Task: estimate the MS-B86bl result for a neutral gallium vacancy (site 3 of 3) in Au3Ga4PdY2 (space group P-4m2) (30-atom supercell, referenced to the pure elements) (remark: doubtful: it includes the strain energy of another functional's geometry).
Answer: ΔEf 1.63 eV

Task: estimate the SevenNet-0 (machine-learned potential) result for a neutral palladium vacancy (next to 9 Pd and 3 Zn) in Pd5Zn (space group P-62m) (Pd-rich environment, 36 atoms per supercell).
Answer: ΔEf 0.88 eV